Simulation summary

Mg₂HgZn₂Te₅ (R3m, #160)
functional: DFT-r2SCAN
lowest optical phonon at the zone centre (negative if imaginary): 18.01 cm⁻¹

Al₄Te₄BrClI₂ (P1, #1)
functional: PBEsol+D3(BJ)
remark: doubtful: it includes the strain energy of another functional's geometry
formation energy: -0.70 eV per atom